Computed values

gaseous dichlorobis(cyclopentadienyl)hafnium (HfCp2Cl2), C atom (bonded to H, 2 C and Hf; one of 10 alike), free molecule by r²SCAN on r²SCAN+rVV10 geometries -> Q_Bader of C (ground state) -0.17 e, Bader charge on core-ionised C, counting the hole's positive charge -1.27 e, max–min spread in initial-state C 1s chemical shifts among like atoms 0.26 eV
corundum (aluminium oxide), Se_O defect by DD-RSH-CAM (remark: this charge state isn't settled) -> distance between Se and its nearest neighbor Al in the 0 charge state 2.15 Å, selenium displacement from the lattice site in the 0 charge state 0.15 Å
otherwise H-covered Ge(110), reaction NH3(g) → NH2* + H* (dissociative adsorption) at two bonded surface atoms (bare Ge and bare Ge), 1.36 nm² cell by HSE06-D3(BJ)//r²SCAN+rVV10 (remark: r2SCAN+rVV10 missed its lab check on barriers) -> barrier height referenced to the adsorbed state 1.63 eV, saddle-point energy relative to the separated reactants 0.41 eV, backward reaction barrier 1.57 eV
clean (110) facet of Mo, MoO2Cl2 adsorbed on a full inhibitor layer of trimethoxy(propyl)silane (bound by Si(nPr)(OMe)3 → SiC5H13O2* + CH2O* + ½ H2; 2.0 per nm²), less one molecule per cell,, in-plane cell area 1.54 nm², pressure of the gas 10 Pa by transition-state theory on rev-vdW-DF2//r²SCAN+rVV10 (remark: not checked against measurements; with estimated vibrations) -> log10(equilibrium coverage) of the molecularly adsorbed species at 400 °C, as a fraction of sites and with reactions neglected 0.0
L12 PdCu3 [Pm-3m, No. 221], at the r2SCAN equilibrium geometry by r²SCAN with spin–orbit coupling -> mean Fermi velocity v_F 8.46 ×10⁵ m/s
the reactant complex of the gas-phase protolysis CuCl + HN(CH3)2 → Cu(N(CH3)2) + HCl, singlet by r²SCAN-D4//ωB97X-D3(BJ) (remark: not checked against measurements) -> enthalpy relative to the separated reactants at 298 K -192.7 kJ/mol
Ti2N [P42/mnm], Sn on N's site by optB86b-vdW on r²SCAN geometries (remark: not checked against measurements) -> defect formation energy of dissolved Sn, chemical potentials set by bulk Sn and N2 9.61 eV
InGaZnO4 (amorphous, quench rate = 3 K/ps), In atom (neighbours O at 2.05, 2.12, 2.18, 2.19 and 2.22 Å; nearest metal Zn at 3.06 Å; 4.6 Å from the defect) at an O vacancy holding one H (charge 0; as H on metal; the missing O was bonded to 3 In; nearest metals In at 2.1 Å, In at 2.1 Å, In at 2.2 Å, Zn at 2.9 Å and Ga at 3.5 Å) by LAK on r²SCAN geometries (remark: a learned potential made the glass; it may ionize in a larger cell; this form is never the stable one in HSE06) -> s-channel spin population in the atom's projector augmented-wave sphere 0.005 electrons, n_p↑ − n_p↓ within the atomic PAW sphere 0.004 electrons, d-orbital spin population in the atom's PAW sphere 0.001 electrons
free-standing (-111) slab of monoclinic (P21/c) HfO2 with 6 cation layers, bare, doped with 1 Ta for Hf and 1 N for O per 44 Å² cell, dopants in the middle layers by r²SCAN+rVV10 (remark: not checked against measurements) -> solution energy (taking up monoclinic TaON and giving off monoclinic HfO2) 0.522 eV per Ta, absolute change in vacuum-level offset upon doping 0.15 eV
the aqueous cleavage of the Si-Si bond of SiF3-Si(SiH3)3 (a cluster model of silicon) by OH⁻, 3 further explicit waters, etchant at 1 mol/L, associative path by ωB97M-V/SMD//B3LYP-D4 (remark: this method missed its lab check; in ωB97M-V/SMD it lies below a neighboring minimum, so is no barrier from that side) -> ΔG(separated reactants → H-transfer TS3) at 25 °C -48.0 kJ/mol
the reaction C2H4* → CH2CH* + H* on Si-terminated TaSi2(10-12) by harmonic transition-state theory on rev-vdW-DF2 (remark: this method missed its lab check on barriers) -> base-10 logarithm of the forward reaction rate constant in s⁻¹ at 200 °C 6.8, base-10 logarithm of the forward reaction rate constant in s⁻¹ at 300 °C 8.0, base-10 logarithm of the forward reaction rate constant in s⁻¹ at 400 °C 8.8, lg(k_rev/s⁻¹) at 300 °C, site-normalised, unit coverages 6.0, reactive sticking coefficient at 300 °C (log10) -0.5
Cu segregated to the coincidence interface between Mo(001) and TiN(001), one solute atom per 0.79 nm², with TiN strained -0.7% and -0.7% to fit a 8:9 surface-cell match at 45° rotation by DFT (r2SCAN) (remark: this method missed its lab check; an idealized interface, with no sites tried inside the TiN) -> Δ(2γ_int) per solute atom in the Rice-Wang model, solute on the TiN fracture surface (negative = embrittling) 3.41 eV, change in interfacial work of separation ΔW_sep per area, solute on the TiN side after fracture 0.69 J m-2
titanium [P6_3/mmc, No. 194], rhodium on a titanium site at an I2-type (0001) stacking fault by DFT (r2SCAN) (remark: this method missed its lab check; this method probably overstates the magnetism) -> change in fault energy per 1% of sites, estimated for a dilute random solid solution -16.0 mJ/m²
NaZn4Sb3 [P63/mmc], r2SCAN structure by LAK + Boltzmann transport with a constant mean free path (remark: the same calculation in r2SCAN missed its lab check; its Fermi surface is small, so slight doping could change this greatly; it has a gap, or nearly one, in some functional, so may be no metal; the mean Hall coefficient's sign depends on the scattering that is assumed; may not be converged; so anisotropic that a polycrystal's value can lie far from the mean) -> low-field ordinary Hall constant at 295 K for a field applied along the a direction (positive if hole-like) 317 ×10⁻¹⁰ m³/C, normal Hall coefficient at 295 K in a weak magnetic field parallel to c (negative for n-type conduction) 28.1 ×10⁻¹⁰ m³/C, ordinary R_H at 295 K (low-field limit, directional average, negative if electron-like) 220 ×10⁻¹⁰ m³/C
gas-phase dissociative electron attachment e⁻ + Al(C5Me5)Me2 → AlMe2 + C5Me5⁻ by ωB97M-V//ωB97X-D3(BJ) (remark: not checked against measurements) -> 0 K thermochemical threshold energy 2.14 eV
Al(C2H5)I* → AlI* + C2H5* on Al/Sc-terminated Al3Sc(111) by RPBE//rev-vdW-DF2 (remark: this method puts whole depositions too far uphill) -> ΔE_rxn (species adsorbed separately) 0.37 eV
amorphous indium gallium zinc oxide with an atomic ratio of In:Ga:Zn = 1:2:1, Ga atom (bonded to 5 O; 2.75 Å from the defect) at an O vacancy (charge +2; the missing O was bonded to 1 Ga and 3 Zn; nearest metals Zn at 2.2 Å, Zn at 2.4 Å, Ga at 2.7 Å, Zn at 2.9 Å and In at 3.5 Å) by LAK on r²SCAN geometries (remark: such values missed their lab check; a learned potential made the glass; the sign means little, as η is near 1) -> C_Q(⁷¹Ga) 16.4 MHz
the Cu vacancy on fcc Cu(110), in a larger cell of 160 sites, ideal cut by DFT (r2SCAN) (remark: not checked against measurements) -> ΔE_f (bulk reference) 0.35 eV
the reaction SiFCH3* → CH3* + SiF* on Si-terminated CoSi2(111) by rev-vdW-DF2 (remark: this method missed its lab check) -> forward activation barrier from the adsorbed reactant 1.36 eV
SiH2F-GeH3 + HO2⁻ reaction in aqueous solution (Si–Ge bond oxidation, SiGe cluster model), microsolvated by 3 additional H2O, c(etchant) = 1 mol/L, oxidation in multiple steps by LC-ωPBE-D3(BJ)/SMD//B3LYP-D4 (remark: this method missed its lab check; another path, with a much lower barrier, may be taken instead; ωB97M-V's barriers for Ge and SiGe are far above those from measured etch rates) -> activation free energy at 25 °C (largest rise from the reactants or any earlier minimum) 55.1 kJ/mol, base-10 logarithm of the per-bond Eyring rate in s⁻¹ at 25 °C and an etchant concentration of 1 mol L⁻¹ 3.1
Pb solute atom in the Σ9 (221)/[1-10] symmetric tilt GB of face-centred cubic Al, Al-site substitution at the site of greatest compression, GB area per solute 0.96 nm² by DFT (r2SCAN) (remark: this method missed its lab check) -> energy of the segregated solute minus that of the solute on a substitutional site in bulk Al -0.03 eV
gas-phase reaction CH3CHO → CH3 + HCO by a collision-limit estimate on r²SCAN-D4//PBE0-D3(BJ) with Lindemann falloff (remark: not checked against measurements) -> log10 of an upper bound on the rate constant in s⁻¹ at 300 °C, in 100 Pa of N2 -14.1
monolayer SnSe (SnS type), at -2% strain along the zigzag axis with the other axis held, in a form with the polar displacement turned along the zigzag axis, on the polar form's lattice by DFT (r2SCAN) (remark: not checked against measurements) -> ΔE vs. the polar structure 143.90 meV per 4-atom cell
Cu2O [Pn-3m], Gd on Cu's site by hybrid DFT (HSE06) (remark: spin-orbit coupling matters here, and is left out; a less sure level; may be too deep; 4f levels left out) -> E(+/2+) - E_VBM 1.34 eV, E_CBM - E(+/2+) 0.70 eV